r²SCAN+rVV10 predicts that Ag3 As1 Se4 [P-43m] (remark: has imaginary modes) has a min. phonon freq. (imag. as negative) of -16 cm^-1 and a maximum phonon frequency of 244 cm^-1. r2SCAN meta-GGA gives barium titanium oxide [P-3m1] (remark: has imaginary modes) a min. phonon freq. (imag. as negative) of -162 cm^-1, a maximum phonon frequency of 767 cm^-1 and a maximum ω_LO(Γ) of 766 cm^-1.